DFT results

## junction between β-Ga2O3 and β-(AlxIn1−x)2O3 (x = 0.75) grown on β-Ga2O3(−201)
a dielectric-dependent hybrid with spin–orbit coupling results
conduction band offset ΔEc (positive if lower in β-Ga2O3): 1.01 eV
theoretical band gap of β-Ga2O3: 5.05 eV
theoretical band gap of β-Al1.5In0.5O3: 6.11 eV

## junction between AlP and AlAs1−xPx (x = 0.5) grown on AlP(001)
HSE06 with spin–orbit coupling results
conduction band offset ΔEc (positive if lower in AlP): 0.0511 eV
valence band offset ΔEv (positive if lower in AlAs0.5P0.5): -0.401 eV
theoretical band gap of AlP: 2.25 eV
theoretical band gap of AlAs0.5P0.5: 1.90 eV

## junction between GaAs1−xSbx (x = 0.4375) and In0.125Al0.625Ga0.25As grown on GaAs(001)
HSE06 with spin–orbit coupling results
conduction band offset ΔEc (positive if lower in GaAs0.5625Sb0.4375): 0.0955 eV
valence band offset ΔEv (positive if lower in In0.125Al0.625Ga0.25As): 0.891 eV
theoretical band gap of GaAs0.5625Sb0.4375: 0.866 eV
theoretical band gap of In0.125Al0.625Ga0.25As: 1.85 eV

## Zn0.375Cd0.625Se/Hg0.125Zn0.5625Cd0.1875Mg0.125S0.125Se0.875 on InP(001)
HSE06 with spin–orbit coupling results
conduction band offset ΔEc (positive if lower in Zn0.375Cd0.625Se): 0.109 eV
valence band offset ΔEv (positive if lower in Hg0.125Zn0.5625Cd0.1875Mg0.125S0.125Se0.875): 0.0179 eV
theoretical band gap of Zn0.375Cd0.625Se: 1.62 eV
theoretical band gap of Hg0.125Zn0.5625Cd0.1875Mg0.125S0.125Se0.875: 1.74 eV

## junction between In0.625Al0.1875Ga0.1875As and InP grown on InP(110)
HSE06 with spin–orbit coupling results
conduction band offset ΔEc (positive if lower in In0.625Al0.1875Ga0.1875As): 0.135 eV
valence band offset ΔEv (positive if lower in InP): 0.384 eV
theoretical band gap of In0.625Al0.1875Ga0.1875As: 0.865 eV
theoretical band gap of InP: 1.38 eV

## junction between InxGa1−xAs (x = 0.1875) and Al0.125Ga0.875As0.875Sb0.125 grown on GaAs(001)
HSE06 with spin–orbit coupling results
conduction band offset ΔEc (positive if lower in In0.1875Ga0.8125As): 0.284 eV
valence band offset ΔEv (positive if lower in Al0.125Ga0.875As0.875Sb0.125): -0.0663 eV
theoretical band gap of In0.1875Ga0.8125As: 1.03 eV
theoretical band gap of Al0.125Ga0.875As0.875Sb0.125: 1.25 eV

## Hg0.4375Zn0.0625Cd0.5Te/In0.5Al0.5Sb on Zn0.0625Cd0.9375Te(110)
HSE06 with spin–orbit coupling results
remark: this method failed a lab check: barrier for electrons
conduction band offset ΔEc (positive if lower in Hg0.4375Zn0.0625Cd0.5Te): 0.299 eV

## junction between InxAl1−xAs (x = 0.875) and InP grown on InP(110)
HSE06 with spin–orbit coupling results
conduction band offset ΔEc (positive if lower in In0.875Al0.125As): 0.224 eV
valence band offset ΔEv (positive if lower in InP): 0.536 eV
theoretical band gap of In0.875Al0.125As: 0.625 eV
theoretical band gap of InP: 1.38 eV

## junction between Ge and In0.375Al0.25Ga0.375As0.5625P0.4375 grown on Ge(110)
HSE06 with spin–orbit coupling results
remark: this method failed a lab check: barrier for electrons
conduction band offset ΔEc (positive if lower in Ge): 0.208 eV

## junction between AlxGa1−xSb (x = 0.5625) and In0.8125Ga0.1875As0.5Sb0.5 grown on Al0.5625Ga0.4375Sb(001)
HSE06 with spin–orbit coupling results
conduction band offset ΔEc (positive if lower in Al0.5625Ga0.4375Sb): -1.02 eV
valence band offset ΔEv (positive if lower in In0.8125Ga0.1875As0.5Sb0.5): -0.0921 eV
theoretical band gap of Al0.5625Ga0.4375Sb: 1.24 eV
theoretical band gap of In0.8125Ga0.1875As0.5Sb0.5: 0.128 eV

## junction between SrHfO3 and LaLuO3 grown on LaLuO3(001)
a dielectric-dependent hybrid with spin–orbit coupling results
remark: this method failed a lab check: barrier for electrons
conduction band offset ΔEc (positive if lower in SrHfO3): 1.04 eV

## junction between CdxMg1−xSe (x = 0.0625) and InP grown on Cd0.0625Mg0.9375Se(110)
HSE06 with spin–orbit coupling results
remark: this method failed a lab check: barrier for electrons
conduction band offset ΔEc (positive if lower in Cd0.0625Mg0.9375Se): -0.746 eV